First-principles data

Within TASK, interstitial hydrogen near the interface between amorphous Hf<sub>0.5</sub>Zr<sub>0.5</sub>O<sub>2</sub> and the underlying amorphous SiO<sub>2</sub> (distance to interface 1 = 0.1 Å, in a-Hf<sub>0.5</sub>Zr<sub>0.5</sub>O<sub>2</sub>, CN(O) = 1 at q = +1, CN(Hf) = 1 at q = -1) (remark: one site in one model; a metastable level in HSE06; includes a wider rearrangement of the stack; not converged with the cell's size; the same calculation in HSE06 missed its lab check) is found to have an E(0/-1) − E<sub>V</sub>, with E<sub>V</sub> of amorphous Hf<sub>0.5</sub>Zr<sub>0.5</sub>O<sub>2</sub> of 1.42 eV.